Computed values

[DFT (r2SCAN)] ZrAg₂KCsS₄ [P2, no. 3], (010) plane strained biaxially by +2.4%: computed smallest direct gap = 2.781 eV
[MGGAC] BaSb₂Te₄ [R-3m, no. 166]: computed smallest direct gap = 0.889 eV
[hybrid DFT (HSE06)] HfSi₅C₆ [R3, no. 146], (0001) plane strained biaxially by -1.5%: computed smallest direct gap = 2.984 eV
[TPSSh] NbAlMg₄O₈ [F-43m, no. 216]: computed smallest direct gap = 4.771 eV
[HSE12s] AuCaBaAs [F-43m, no. 216]: computed smallest direct gap = 1.217 eV
[B3LYP] PtO2 [P63mc], +2% biaxial strain in the (0001) plane: computed smallest direct gap = 3.774 eV
[DFT-PBEsol] SnLiCsBr₄Cl₂ [C2, no. 5], (001) plane strained biaxially by -3%, remaining dimensions unchanged: computed smallest direct gap = 2.242 eV
[hybrid DFT (HSE06)] AuLaNaP [F-43m, no. 216]: computed smallest direct gap = 0.985 eV
[BEEF-vdW] BiBa₄SbO₈ [Cmmm, no. 65]: computed smallest direct gap = 1.974 eV
[DFT-PBEsol] ordered Cd₀.₅Zn₀.₅S₀.₆₂₅Se₀.₃₇₅ [P3m1, no. 156], lattice fixed to that of Mg₄Zn₄S₅Se₃: computed smallest direct gap = 0.655 eV
[DD-r2SCANH] SrSiO3 [Pm-3m], at 10 GPa: computed smallest direct gap = 7.640 eV
[M11] IrAsTe [P213], on the lattice of IrSbTe: computed smallest direct gap = 5.875 eV
[DD-r2SCANH] cinnabar-type HgSe [P3₂21, no. 154], (11-20) plane strained biaxially by +3%: computed smallest direct gap = 1.810 eV [experiment: unstrained HgSe (F-43m): band gap = 0.0 eV (zero-gap material)]
[r2SCAN+rVV10] H₄SnN₂F₂ [C2/m, no. 12]: computed smallest direct gap = 3.851 eV
[hybrid DFT (HSE06)] Al₃NP₂ [Imm2, no. 44], pressurized to 5 GPa: computed smallest direct gap = 0.900 eV
[hybrid DFT (HSE06)] Cu₂Pt₂AsPS₄ [Cm, no. 8], pressurized to 12 GPa: computed smallest direct gap = 1.502 eV